Compound, Case, Theory, Remark, Result
amorphous In-Ga-Zn-O (In:Ga:Zn = 1:3:2), "O atom (bonded to 1 In, 1 Ga and 1 Zn at 1.83 to 2.19 Å), defect-free, quenched sample 4", r2SCAN, such values missed their lab check; a learned potential made the glass, ¹⁷O QCC (C_Q) 4.52 MHz; electric-field-gradient (EFG) asymmetry η 0.21
NH₃-aided attack of water that breaks the Ge–Ge bond of the Ge cluster model GeH₂(GeH₃)-GeH₃ in the aqueous phase, "3 further explicit waters, etchant at 1 mol/L, direct path with no adduct", LC-ωPBE-D3(BJ)/SMD//B3LYP-D4, "this method missed its lab check; no saddle was found, so a constrained structure stands in for it", "ΔG‡ relative to separated reactants at 25 °C (TS1: Ge–O forming, Ge–Ge breaking, H transfer) 139.9 kJ/mol"
zincite (ZnO), "Mo on the Zn site, charge +4, atom: O with 1 Mo at 1.81 Å and 2 Zn at 2.17 Å, 1.8 Å from the defect", PBEsol ΔSCF on r²SCAN geometries, "such values missed their lab check; less sure, as charge may have moved towards the hole", O 1s XPS chemical shift relative to the defect-free host 2.70 eV
bare TiN(100), "reaction Mo(cht)(CO)3 → C10H7MoO3* + H* (by C-H scission, on the surface's metal atoms; Mo(cht)(CO)3 = tricarbonyl(cycloheptatriene)molybdenum) at a full inhibitor layer of butylphosphonic acid (bound by BuPO3H2 → PC4H10O3* + ½ H2; 5.6 per nm²), less one molecule per cell,, 1.78 nm² cell", r²SCAN+rVV10, "not checked against measurements; from a constrained structure, not a true saddle", "transition-state level, with the zero of energy at the separated reactants 3.74 eV; transition-state destabilization by the inhibitor (positive if raised), inhibited minus uninhibited surface at their respective best sites 4.46 eV"
"OH-terminated α-cristobalite SiO₂(101) (single silanols, 4.9 OH/nm²)", "reaction O-H* + RuO4 → O-RuO3(OH)*, 1.63 nm² cell, gas at 10 Pa", transition-state theory on HSE06-D3(BJ)//r²SCAN+rVV10, r2SCAN+rVV10 missed its lab check on sticking probabilities, "Arrhenius Ea of the reaction from the adsorbed state at 250 °C 1.32 eV; decadic logarithm of the rate coefficient in s⁻¹ for reaction out of the adsorbed state at 250 °C -0.9; log10 of the site-normalised forward rate (s⁻¹) at 250 °C, reverse step neglected -8.4"
β-Si₃N₄(0001) slab carrying 6.0 OH and 6.0 NH surface groups per nm², "reaction O-[C3H9Si]* + MoO2Cl2 → O-MoOCl2(O[C3H9Si])* at a full inhibitor layer of (dimethylamino)trimethylsilane (bound by SiMe3(NMe2) + H* → SiC3H9* + C2H7N; 2.0 per nm²), less one molecule per cell,, 1.50 nm² cell", r²SCAN+rVV10, not checked against measurements; the slab has a lower form, ΔE_rxn (separated reactants → adsorbed products) -0.45 eV
gaseous SrF2, name: strontium difluoride, ωB97X-D3(BJ), -, vibrational zero-point energy 0.063 eV
amorphous In-Ga-Zn-O (In:Ga:Zn = 4:1:1), "In atom (bonded to 5 O; 2.42 Å from the defect) at an O vacancy (charge +2; the missing O was bonded to 3 In and 1 Ga; nearest metals In at 2.2 Å, Ga at 2.2 Å, In at 2.4 Å, In at 2.7 Å and Zn at 3.0 Å)", HSE06 on r²SCAN geometries, "such values missed their lab check, which had only other elements; a learned potential made the glass; includes a lasting rearrangement of the glass", quadrupole coupling constant C_Q of ¹¹⁵In 325 MHz
monoclinic HfO₂, "Ta on the Hf site, charge 0, spin 1/2, about C1 symmetry", HSE06, -, spin population summed over all Hf atoms 0.07 electrons; spin population summed over all O atoms 0.24 electrons; spin population summed over all Ta atoms 0.69 electrons
P21/c ZrO₂ with 6.25% of the cations replaced by Ge, "clamped to the polar phase's (001) plane at +1% biaxial strain, in its own lowest orientation, one quasi-random Zr30Ge2O64 cell", r²SCAN+rVV10, not checked against measurements, energy relative to the polar orthorhombic Pca2_1 film -31.2 meV per formula unit
gas-phase reaction GaEt3(NCMe) → GaEt3 + MeCN, NCMe: acetonitrile, r²SCAN-D4//PBE0-D3(BJ), this method missed its lab check, bond strength as the dissociation enthalpy at T = 298 K 47.1 kJ/mol
"EtOH adsorbed on Ru(0001), with a quarter layer of O in hcp hollows (2×2)", "coverage 0.99 per nm², intact", vdW-DF2, not checked against measurements, "E_slab+ads − E_slab − E_ads,free -0.86 eV"